DFT results

DFT-r2SCAN gives a neutral Sr vacancy defect (Vac_Sr) (12-fold site) in cubic Sr₄Zn [Pm3̄m] (35-atom host supercell, Sr-rich regime) a formation energy E_f of 0.73 eV.
PET-OMat-S (machine-learned potential) gives neutral Co on the Sc site (Co_Sc) in cubic ScCoNiGa [F4̄3m] (32-atom supercell, elemental reference states) a formation energy E_f of 1.60 eV.
DFT-HSE06 predicts that neutral In on the Ga site (In_Ga) (site 3 of 5) in trigonal InGa₅PSb₅ [P3m1] (36-atom supercell, elemental reference states) (remark: doubtful: it includes the strain energy of another functional's geometry) has a formation energy E_f of 0.31 eV.
DFT-PBEsol gives a neutral Li vacancy in LiSr2RuO6 [Fm-3m] (40-atom cell, from the pure elements) a formation energy E_f of 4.67 eV.